Calculated properties

With DFT (LDA), we obtain for orthorhombic ScHfCo2In in Cmmm, no. 65 a density of states within about 0.4 eV of the Fermi level of 0.970 states/eV per atom.